We ran r2SCAN+rVV10 on the reaction SiH3Cl(g) → SiH3* + Cl* (dissociative adsorption; the two halves go to facing atoms of two dimer rows) at whichever two nearby dimer atoms give the lowest path (bare Si and bare Si) on clean Si(001)-(2×1) surface (surface cell area 2.36 nm²) (remark: not checked against measurements) and found that its reactant adsorption energy (negative if bound) is -0.48 eV and its product energy referenced to the separated reactants, at the energetically preferred site found is -2.33 eV. When the etch step (*O)3SiF + CH3F(g) → (*O)2SiF2 + *OCH3 (CH3F breaking the Si-O back bond) on α-cristobalite SiO2(101) with a surface fluorine density of 4.9 nm⁻² (1.63 nm² supercell) is calculated with rev-vdW-DF2//r2SCAN+rVV10 (remark: not checked against measurements), the E_ads of the reactant (negative if bound) is -0.25 eV and the energy of the product state with respect to the non-interacting reactants is 0.25 eV. We ran rev-vdW-DF2//r2SCAN+rVV10 on the etch step *TiF + HF(g) → *TiF-F + H (on 1 OH) (HF splitting its H-F bond; once the site has reacted with 1 HF) on bare anatase TiO2(001) (1.28 nm² cell) (remark: not checked against measurements) and found that its reactant adsorption energy before reaction (negative means binding) is -0.60 eV and its reaction energy ΔEr from the isolated reactants to the product is -0.79 eV. We ran rev-vdW-DF2//r2SCAN+rVV10 on the reaction Ge2H6(g) → GeH3* + GeH3* (dissociative adsorption) at neighbouring atoms of two dimers in one row (bare Ge and bare Ge) on otherwise H-covered Si(001)-2×1 (2.36 nm² cell) (remark: not checked against measurements) and found that its reactant adsorption energy (negative if bound) is -0.62 eV and its overall reaction energy, from the separated reactants to the product is -2.30 eV. When the ligand transfer F* + Si(CH3)4 → CH3* + SiF(CH3)3, which hands CH3 to a top Al atom (originally bonded to 2 O and 2 F) on amorphous Al2O3 with 7.2×10¹⁴ F atoms/cm² (surface unit cell of 1.11 nm²) is calculated with ωB97M-V//r2SCAN+rVV10 (remark: not checked against measurements; one patch of a glass that a learned potential made; the surface is metastable, as it has a lower form), the reactant adsorption energy before reaction (negative means binding) is -0.55 eV, the E(adsorbed products) − E(separated reactants) is -0.14 eV and the reaction energy with the surface in its lowest-energy configuration found, separated reactants to separated products is 0.17 eV. We ran rev-vdW-DF2//r2SCAN+rVV10 on the reaction SiH2Cl2(g) → SiH2Cl* + Cl* (dissociative adsorption; SiH2Cl goes to the C atom and Cl to the Si atom) at an atom of a step's edge and a top atom bonded to it (bare Si and bare C) on bilayer-stepped 4H-SiC(000-1), otherwise H-saturated (surface cell area 2.62 nm²) (remark: not checked against measurements) and found that its reactant adsorption energy (negative if bound) is -0.47 eV and its overall reaction energy, from the separated reactants to the product is -3.19 eV. We ran RPBE//r2SCAN+rVV10 on the etch step *Zr + *OH + HBr(g) → *Zr-Br + H2O(g) (HBr turning OH into H2O; once the site has reacted with 1 HBr) on bare monoclinic ZrO2(-111) (1.33 nm² cell) (remark: not checked against measurements) and found that its reactant adsorption energy before reaction (negative means binding) is 0.04 eV, its energy of the separated products relative to the separated reactants is -0.21 eV, its E(adsorbed products) − E(separated reactants) is -0.21 eV and its desorption energy (E_des) of the gas-phase product is 0.00 eV. We ran rev-vdW-DF2//r2SCAN+rVV10 on the ligand transfer F* + Zn(C2H5)2 → C2H5* + ZnF(C2H5), which hands C2H5 to a top Zn atom (originally bonded to 4 F and 1 O) on fluorinated wurtzite ZnO(10-10), with 11.9 F per nm² (1.34 nm² cell) (remark: not checked against measurements; its electronic state is in doubt; the surface is metastable, as it has a lower form) and found that its reactant adsorption energy before reaction (negative means binding) is -0.55 eV. When the reaction GaCH3(g) + H* → GaH(CH3)* (insertion in a surface bond) at a surface P atom on H-covered InP(001)-2×2 (one hydrogen bonded to each dimer, in-plane cell area 1.39 nm²) is calculated with RPBE//r2SCAN+rVV10 (remark: not checked against measurements), the reactant adsorption energy (negative if bound) is -0.03 eV and the overall reaction energy, from the separated reactants to the product is -0.87 eV. We ran ωB97M-V//r2SCAN+rVV10 with a CCSD(T) cluster correction on the reaction N-H* + ZnEt2 → N-ZnEt* + C2H6 (first ligand exchange) on β-Si3N4(0001) with 6.0 NH2 and 6.0 NH per nm² (1.50 nm² cell) (remark: not checked against measurements) and found that its reactant adsorption energy (negative if bound) is -0.81 eV, its reaction energy with both reactants and products at infinite separation is -1.03 eV, its reaction energy excluding product desorption (separated reactants to adsorbed products) is -1.32 eV and its E_des of the gaseous product is 0.29 eV. When the reaction O-H* + ZnEt2 → O-ZnEt* + C2H6 (first ligand exchange) on monoclinic HfO2(-111) with hydroxyl coverages of 2.3 OH/nm² (terminal) and 2.3 OH/nm² (bridging) (surface cell area 1.31 nm²) is calculated with rev-vdW-DF2//r2SCAN+rVV10 (remark: not checked against measurements), the reactant adsorption energy (negative if bound) is -1.03 eV, the reaction energy with both reactants and products at infinite separation is -1.26 eV, the reaction energy at the most stable site found, from separated reactants to separated products is -1.53 eV, the reaction energy excluding product desorption (separated reactants to adsorbed products) is -1.56 eV and the E_des of the gaseous product is 0.30 eV. We ran HSE06-D3(BJ)//r2SCAN+rVV10 on the ligand transfer F* + SiHCl(CH3)2 → Cl* + SiHF(CH3)2, which hands Cl to a top Zr atom (originally bonded to 6 F) on β-ZrF4 (-111) facet (surface unit cell of 1.80 nm²) (remark: not checked against measurements) and found that its reactant adsorption energy before reaction (negative means binding) is -0.67 eV, its energy of the separated products relative to the separated reactants is -0.11 eV, its E(adsorbed products) − E(separated reactants) is -0.51 eV and its desorption energy (E_des) of the gas-phase product is 0.40 eV. When the reaction Si3H8(g) + H* → Si2H5* + SiH4(g) (exchange with a surface group; the molecule's Si atom gives one of its own H atoms to the leaving group, and takes the surface's) at a surface Ge atom on H-terminated Ge(110) (surface cell area 1.36 nm²) is calculated with ωB97M-V//r2SCAN+rVV10 with a CCSD(T) cluster correction (remark: not checked against measurements), the reactant adsorption energy (negative if bound) is -0.44 eV, the reaction energy with both reactants and products at infinite separation is -0.55 eV, the reaction energy excluding product desorption (separated reactants to adsorbed products) is -0.78 eV and the E_des of the gaseous product is 0.23 eV. We ran r2SCAN+rVV10 on the reaction Si2H6(g) → SiH3* + SiH3* (dissociative adsorption) at the two atoms of one dimer (bare Si and bare Si) on Si(001) 2×1 surface, H-terminated away from the reaction site, with one Ga atom in the nearest top-layer site of the same kind not bonded to the reaction site (no Ga–H bond, A = 2.36 nm²) (remark: not checked against measurements) and found that its reactant adsorption energy (negative if bound) is -0.57 eV and its overall reaction energy, from the separated reactants to the product is -2.70 eV. We ran RPBE//r2SCAN+rVV10 on the reaction Ga(CH3)3(g) + H* → Ga(CH3)2* + CH4(g) (exchange with a surface group; the molecule's C atom bonds to the surface group's H atom, and the rest of the molecule stays on the surface) at a surface P atom on H-covered GaP(001)-2×2 (one hydrogen bonded to each dimer, in-plane cell area 1.18 nm²) (remark: not checked against measurements) and found that its reactant adsorption energy (negative if bound) is 0.10 eV, its reaction energy with both reactants and products at infinite separation is -0.39 eV, its reaction energy excluding product desorption (separated reactants to adsorbed products) is -0.25 eV and its E_des of the gaseous product is -0.14 eV. We ran r2SCAN+rVV10 on the reaction O-H* + AlEt3 → O-AlEt2* + C2H6 (first ligand exchange) on OH-terminated amorphous Ta2O5 (4.7 OH/nm²) (surface cell area 1.27 nm²) (remark: not checked against measurements; one patch of a glass that a learned potential made) and found that its reactant adsorption energy (negative if bound) is -2.00 eV, its reaction energy with both reactants and products at infinite separation is -3.37 eV, its reaction energy at the most stable site found, from separated reactants to separated products is -3.60 eV and its reaction energy excluding product desorption (separated reactants to adsorbed products) is -2.77 eV. When the etch step *Ti + *OH + HCl(g) → *Ti-Cl + H2O(g) (HCl turning OH into H2O, with its Cl going to Ti; once the site has reacted with 1 HCl) on bare tetragonal SrTiO3(001), TiO2-ended (1.21 nm² cell) is calculated with ωB97M-V//r2SCAN+rVV10 (remark: not checked against measurements), the reactant adsorption energy before reaction (negative means binding) is -0.78 eV, the energy of the separated products relative to the separated reactants is 0.40 eV, the reaction energy from the separated reactants to the separated products, at the best site found is 0.09 eV and the E(adsorbed products) − E(separated reactants) is -0.96 eV. When the reaction SiH2Cl2(g) → SiH2Cl* + Cl* (dissociative adsorption; SiH2Cl goes to the As atom and Cl to the Si atom) at the two atoms of one dimer (bare Si and bare As) on otherwise H-terminated Si(001)-(2×1) (surface cell area 2.36 nm²) is calculated with RPBE//r2SCAN+rVV10 (remark: not checked against measurements), the reactant adsorption energy (negative if bound) is 0.27 eV and the overall reaction energy, from the separated reactants to the product is 0.43 eV. We ran rev-vdW-DF2//r2SCAN+rVV10 on the ligand transfer F* + BCl3 → Cl* + BFCl2, which hands Cl to a top Al atom (originally bonded to 6 F; already with 1 Cl in place of as many F) on 6-fold site of α-AlF3(01-12) (surface unit cell of 1.92 nm²) (remark: not checked against measurements) and found that its reactant adsorption energy before reaction (negative means binding) is -0.78 eV. When the etch step HF(g) → F (on 3 Mo) + H (on 3 Mo) (HF breaking its H-F bond) on pristine Mo(110) surface (surface unit cell of 1.12 nm²) is calculated with rev-vdW-DF2//r2SCAN+rVV10 (remark: not checked against measurements), the reactant adsorption energy before reaction (negative means binding) is -0.31 eV and the reaction energy ΔEr from the isolated reactants to the product is -1.97 eV.